crystal  theory  remark  work function of the parted electrode [eV]  unrelaxed work of separation [J/m²]
crystalline Os3Ti on amorphous HfO2  r²SCAN  a learned potential made the glass  4.252  3.232
largely disordered CaZr on an Al2O3 substrate  r²SCAN  a learned potential made the glass  2.837  3.818